Compound, Case, Theory, Remark, (+3/+2) charge transition level above the a-InGaZnO₄ VBM [eV]
defect complex of C_O and H near the interface of amorphous SiO₂ on amorphous InGaZnO₄, "1.7 Å deep in a-InGaZnO₄, measured from interface 1", TASK, one site in one model; a metastable level in HSE06; the passivant doesn't stay bonded at the defect; includes a wider rearrangement of the stack; the same calculation in HSE06 missed its lab check, 2.21